Calculated properties

When Ag2Cu2Te4Ti in I-42m, tetragonal (ε_biax = -1.5% in the (001) plane) is calculated with HSE, the frequency of the lowest Γ-point optical mode (negative values denote imaginary frequencies) is 42.90 cm^-1.
When YPd2Sn in Fm-3m (at 7.5 GPa) is calculated with SOGGA, the frequency of the lowest Γ-point optical mode (negative values denote imaginary frequencies) is 88.60 cm^-1.
When AlLa2Ni2 in Immm, orthorhombic is calculated with SevenNet-l3i5 (machine-learned potential), the frequency of the lowest Γ-point optical mode (negative values denote imaginary frequencies) is 69.71 cm^-1.
We ran HSE on Pt3Y2Zn in R-3m, rhombohedral (with the lattice vectors of Y2ZnNi3) and found that its frequency of the lowest Γ-point optical mode (negative values denote imaginary frequencies) is 59.65 cm^-1.
We ran r²SCAN on Al3As3B2P2 in R3m, rhombohedral and found that its frequency of the lowest Γ-point optical mode (negative values denote imaginary frequencies) is 61.83 cm^-1, its direction-averaged lattice contribution to the thermal conductivity at 300 K is 22.73 W m⁻¹ K⁻¹, its lattice thermal conductivity perpendicular to the c axis at 300 K is 27.00 W m⁻¹ K⁻¹ and its κ_l,avg (300 K, no isotope scattering) is 22.85 W m⁻¹ K⁻¹.
When Ba3La3AlGa2Si3 in C2 (on the lattice of Ca3La3AlGa2Si3) is calculated with GGA-PBEsol, the frequency of the lowest Γ-point optical mode (negative values denote imaginary frequencies) is 51.14 cm^-1.
We ran PET-MAD-S 1.6 (machine-learned potential) on Ta3V2W in Cmmm, orthorhombic (with the lattice vectors of Ta3Nb2W) and found that its frequency of the lowest Γ-point optical mode (negative values denote imaginary frequencies) is 84.56 cm^-1.
We ran GGA-PBEsol on CdZn3W4O16 in P2 (on the lattice of MgZn3W4O16) and found that its frequency of the lowest Γ-point optical mode (negative values denote imaginary frequencies) is 70.20 cm^-1, its mean high-frequency relative permittivity is 5.423 and its orientationally averaged refractive index in the long-wavelength limit is 2.329.
We ran GGA-PBEsol on BFe in P-6m2, hexagonal (ε_biax = +1.5% in the (11-20) plane) and found that its frequency of the lowest Γ-point optical mode (negative values denote imaginary frequencies) is 557.7 cm^-1.
We ran rVV10 on NO2 in Im-3, cubic (at 2 GPa) and found that its frequency of the lowest Γ-point optical mode (negative values denote imaginary frequencies) is 76.27 cm^-1.
When MoW4 in Fmmm, orthorhombic (under uniaxial strain of +2.4% in the [010] direction, other dimensions fixed) is calculated with r²SCAN, the frequency of the lowest Γ-point optical mode (negative values denote imaginary frequencies) is 80.57 cm^-1.
When YLaAl2O6 in R-3 is calculated with GGA-PBEsol, the frequency of the lowest Γ-point optical mode (negative values denote imaginary frequencies) is 116.9 cm^-1, the mean high-frequency relative permittivity is 3.619, the orientationally averaged refractive index in the long-wavelength limit is 1.903 and the optical birefringence (extraordinary minus ordinary) is 0.054.